First-principles data

formula  symmetry  case  theory  remark  result  observed
tetragonal Ga₅As₄Sb  I4̄m2  -  GFN1-xTB (tight binding)  without LO-TO splitting  highest-frequency Γ mode without LO–TO splitting 241 cm^-1  -
tetragonal Nb₂Cr₂CN  P4mm  uniaxially strained by -1.5% along [100]  DFT-PBEsol  -  cell volume per atom 11.0 Å³ per atom  -
Ge2SeSO6  Pm  -  DFT-PBEsol  -  cell volume per atom 15.6 Å³ per atom  -
fcc iron  -  -  DFT-PBEsol  not the ground state  density of electronic states g(E) within roughly 0.2 eV on either side of the Fermi level 1.621 states/eV per atom; mean Fermi speed 3.790 10⁵ m/s; degree of spin polarisation around EF -7.46 %; maximum spin magnetic moment on a single atom 0.393 Bohr magnetons  ordered moment = 0.7 μB (fcc, for Fe, metastable fcc phase)
orthorhombic Ru₃Co  Imm2  uniaxially strained by -3% along [010]  DFT-PBEsol  -  total magnetic moment per atom 0.18 μB/atom  -
tetragonal CoCu₂Al₃  P4/mmm  -  PET-OMat-S (machine-learned potential)  -  formation energy -0.34 eV per atom  -
monoclinic Sn₈S₃Se₃Te₂  Pm  uniaxially strained by -3% along [100]  rev-vdW-DF2  -  unit cell dimension a 4.457 angstrom; length of lattice vector b 4.247 angstrom; cell length c 23.30 angstrom; calculated density 5.791 g/cc; mean NN distance 2.750 angstrom; shortest Se–X distance (X in the first shell) 2.751 angstrom  -
TaPtS4  P2/m  -  PBE+D3(BJ)  -  cell volume per atom 19.1 Å³ per atom  -